crystal  space group  theory  remark  result
LiPtF6  P-31c, No. 163  DFT-HSE06  -  sizes of the largest moments within atomic spheres (Pt) 0.44 μB
SbH3F8  P21  r2SCAN+rVV10  -  energy above hull 20 meV/atom; cohesive energy 3.45 eV/atom; density 3.47 g/cm³; formation energy with spin-orbit coupling -2.043 eV/atom
Rb2MnSiTe4  I-42m, No. 121  r2SCAN+rVV10  -  energy above hull 2 meV/atom; cohesive energy 3.25 eV/atom; density 4.69 g/cm³; formation energy with spin-orbit coupling -0.753 eV/atom
La2MgAu3Zn4  P-4m2, No. 115  DFT-r2SCAN  -  nearest neighbours (Au–Zn) 2.61 Å; nearest neighbours (Mg–Zn) 2.69 Å; nearest neighbours (La–Au) 3.23 Å
Y4MgZn5  P4/mmm, No. 123  DFT-r2SCAN  -  plasma frequency 3.41 eV; rms Fermi velocity 3.71 ×10⁵ m/s; resistivity times mean free path 18.1 ×10⁻¹⁶ Ω m²; lowest plasma frequency 2.95 eV; highest plasma frequency 3.62 eV; resistivity times mean free path along best axis 16.2 ×10⁻¹⁶ Ω m²
NaInGeTe4  I-4  DFT-HSE06  -  calculated band gap 1.57 eV
Y2NiGe  P21/m, No. 11  DFT-r2SCAN  -  interband ε2 (3 eV) 9.5; interband ε2 (5 eV) 9.1
Pd6AlSn2  P-62m, No. 189  DFT-r2SCAN  metallic, and in good metals electrons carry most of the heat  bulk over shear modulus 4.10; longitudinal sound speed 4.30 km/s; transverse sound speed 1.85 km/s; mean sound speed 2.09 km/s; Debye temperature 245 K; minimum lattice thermal conductivity 0.69 W/(m K)